Computed values

Calculations on a (100) slab of Nb3CN2 (C2/m, #12) (14.1 Å thick film) with DFT-PBEsol yield a density of states N(E) averaged over approximately E_F ± 0.2 eV of 0.440 states/eV per atom.
With DFT-r2SCAN, we obtain for a (101) slab of β1-PdZn (4.4 Å thick film) a density of states N(E) averaged over approximately E_F ± 0.2 eV of 0.301 states/eV per atom.
With WC, we obtain for a (111) slab of AuSn2 (Fm-3m, #225) (11.6 Å thick film) a density of states N(E) averaged over approximately E_F ± 0.2 eV of 0.419 states/eV per atom.
With DFT-PBEsol, we obtain for Rh3Te4 (C2/m, #12) a density of states N(E) averaged over approximately E_F ± 0.2 eV of 0.555 states/eV per atom.
With DFT-PBEsol, we obtain for the (010) surface of TaVH (Cm) (4.8 Å film) a density of states N(E) averaged over approximately E_F ± 0.2 eV of 1.034 states/eV per atom.
With DFT-PBEsol, we obtain for TaSi2 (I4/mmm, #139) a density of states N(E) averaged over approximately E_F ± 0.2 eV of 0.284 states/eV per atom.
With DFT-PBEsol, we obtain for the (11-20) surface of Co3Si2 (P-6m2) (5.6 Å film) a density of states N(E) averaged over approximately E_F ± 0.2 eV of 1.112 states/eV per atom and a spin polarisation near the Fermi level of -31.94 %.
With DFT-PBEsol, we obtain for the (001) surface of Ag (Fm-3m) (10.1 Å film) a density of states N(E) averaged over approximately E_F ± 0.2 eV of 0.261 states/eV per atom.